Simulation summary

formula, case, method, As-Ga distance at the transition state (a bond that the reaction forms) [Å], H-As distance at the transition state (a bond that the reaction forms) [Å], As-H distance at the transition state (a bond that the reaction breaks) [Å], lower bound on the transition state's imaginary frequency [cm-1]
clean GaAs(110), "reaction AsH3(g) → AsH2* + H* (dissociative adsorption; AsH2 goes to the Ga atom and H to the As atom) at two bonded surface atoms (bare Ga and bare As), 1.35 nm² cell", r2SCAN+rVV10, 2.47, 1.78, 1.87, 828